DFT results

H-terminated Ge(100)-(2×1) (one H per dimer atom), etch step (*Ge)2(*GeH)GeH + F2(g) → (*Ge)2(*GeH)GeF + HF(g) (F2 replacing H), 1.28 nm² cell
functional: r²SCAN+rVV10
length of the new Ge-F bond in the product: 1.77 Å